Computed values

[DFT (r2SCAN)] SrPdGa2 (space group R-3m), (11-20)-oriented surface, 8.6 Å thick layer: DOS within ~0.2 eV of EF = 0.670 states/eV per atom